Q: What does DFT-r2SCAN give for monoclinic Ca₃IrNi₆B₂ (C2/m)?
A: The lattice constant a is 8.841 Å, the lattice constant b is 5.106 Å and the lattice constant c is 7.753 Å.